First-principles data

Calculations on delta1-molybdenum mononitride with SevenNet-l3i5 (machine-learned potential) yield an elastic constant C44 of 82.04 GPa, a Poisson's ratio (Hill average) of 0.365, a longitudinal speed of sound in a polycrystal of 7.471 km/s, a transverse speed of sound in a polycrystal of 3.449 km/s and an elastic Debye temperature of 531.8 K.
Calculations on Ni2CdZn2Se5 (I-4m2) with PET-OMat-S (machine-learned potential) yield an elastic constant C44 of 19.64 GPa, a Poisson's ratio (Hill average) of 0.377, a longitudinal speed of sound in a polycrystal of 3.891 km/s, a transverse speed of sound in a polycrystal of 1.729 km/s and an elastic Debye temperature of 205.2 K.
With MACE-MPA-0 (machine-learned potential), we obtain for USnS (P4/nmm) an elastic constant C44 of 48.13 GPa, a Poisson's ratio (Hill average) of 0.203, a longitudinal speed of sound in a polycrystal of 3.867 km/s, a transverse speed of sound in a polycrystal of 2.360 km/s and an elastic Debye temperature of 273.9 K.
Calculations on UAsSe (P4/nmm) with MACE-MPA-0 (machine-learned potential) yield an elastic constant C44 of 52.95 GPa, a Poisson's ratio (Hill average) of 0.249, a longitudinal speed of sound in a polycrystal of 3.866 km/s, a transverse speed of sound in a polycrystal of 2.236 km/s and an elastic Debye temperature of 264.3 K.
With SevenNet-l3i5 (machine-learned potential), we obtain for Pt5Au (P-62m) (on the lattice of Pt5Cu) an elastic constant C44 of 53.70 GPa, a Poisson's ratio (Hill average) of 0.393, a longitudinal speed of sound in a polycrystal of 4.202 km/s, a transverse speed of sound in a polycrystal of 1.762 km/s and an elastic Debye temperature of 239.5 K.
With EAM (force field), we obtain for Pt₃Ni₅ (I4̄m2) an elastic constant C44 of 88.29 GPa, a Poisson's ratio (Hill average) of 0.368, a longitudinal speed of sound in a polycrystal of 4.338 km/s, a transverse speed of sound in a polycrystal of 1.983 km/s and an elastic Debye temperature of 290.5 K.
With PET-OMat-S (machine-learned potential), we obtain for TaZrCo₄Mo₂ (P4̄m2) an elastic constant C44 of 74.08 GPa, a Poisson's ratio (Hill average) of 0.362, a longitudinal speed of sound in a polycrystal of 4.845 km/s, a transverse speed of sound in a polycrystal of 2.251 km/s and an elastic Debye temperature of 313.7 K.
Calculations on WRu₈ (I4/mmm) with MACE-MPA-0 (machine-learned potential) yield an elastic constant C44 of 236.2 GPa, a Poisson's ratio (Hill average) of 0.262, a longitudinal speed of sound in a polycrystal of 6.715 km/s, a transverse speed of sound in a polycrystal of 3.811 km/s and an elastic Debye temperature of 520.0 K.
With PBEsol, we obtain for NbCu3 (Fm-3m) an elastic constant C44 of 104.5 GPa and a Poisson's ratio (Hill average) of 0.365.
With PET-OMAD-S (machine-learned potential), we obtain for Cd₄S₂SeTe (P4̄m2) an elastic constant C44 of 19.59 GPa, a Poisson's ratio (Hill average) of 0.372, a longitudinal speed of sound in a polycrystal of 3.649 km/s, a transverse speed of sound in a polycrystal of 1.648 km/s and an elastic Debye temperature of 182.8 K.
Calculations on GaBP₂ (P4̄m2) (in the GaBAs₂ lattice) with MACE-MPA-0 (machine-learned potential) yield an elastic constant C44 of 49.38 GPa, a Poisson's ratio (Hill average) of 0.189, a longitudinal speed of sound in a polycrystal of 5.874 km/s, a transverse speed of sound in a polycrystal of 3.637 km/s and an elastic Debye temperature of 451.2 K.
Calculations on VMo₂C₂ (R3̄m) with SevenNet-l3i5 (machine-learned potential) yield an elastic constant C44 of 96.26 GPa, a Poisson's ratio (Hill average) of 0.354, a longitudinal speed of sound in a polycrystal of 6.992 km/s, a transverse speed of sound in a polycrystal of 3.326 km/s and an elastic Debye temperature of 495.2 K.